Calculated properties

GaAs (gallium arsenide) (F-43m), ordered substitutional alloy with Al occupying 1/4 of the Ga sites, cell formula Ga3AlAs4, SG P-43m, charge 0, shear plane (111), shear direction [11-2], other σij = 0
functional: r2SCAN meta-GGA
Ga-As bond length (most elongated bond of this type) under a shear strain of 0%: 2.457 angstrom
Ga-As bond length (most elongated bond of this type) under a shear strain of 1.4%: 2.457 angstrom
Ga-As bond length (most elongated bond of this type) under a shear strain of 3.5%: 2.459 angstrom
Ga-As bond length (most elongated bond of this type) under a shear strain of 7%: 2.463 angstrom
Ga-As bond length (most elongated bond of this type) under a shear strain of 10.5%: 2.468 angstrom
Ga-As bond length (most elongated bond of this type) under a shear strain of 14%: 2.477 angstrom